Q: What does GGA-PBEsol give for the band of the Ge-H stretch of GeH bonded to three Si (one mode per cell) at the reacting site after the step SiH4(g) → SiH3* + H* (at neighbouring atoms of two dimers in one row (bare Ge and bare Ge)) on clean (2 × 1) Si(001) surface (lateral cell size 2.4 nm²) (remark: not checked against measurements; the product may have lower forms; rough, from few k-points)?
A: The I$_{IR}$ per cell (in-plane, x + y) is 57 km/mol.